DFT results

| formula | system | functional | remark | 3D migration barrier [eV] |
|---|---|---|---|---|
| diamond-cubic Si | interstitial gallium (Ga_i) diffusion, 1+ charge state | RPA+ on r²SCAN's orbitals | r2SCAN's gap at that k-point is only 0.32 eV in one structure, and the RPA is unsure at small gaps | 1.30 |
| zinc-blende BAs | interstitial vanadium diffusion, neutral charge state, unpaired electrons: 1 | HSE06 | If the spin changes on the way, to 3 unpaired electrons, the barrier in r2SCAN could be as low as 2.75 eV; If the spin changes on the way, to 3 unpaired electrons, the barrier in HSE06 could be as low as 2.60 eV; this method missed its lab check | 3.06 |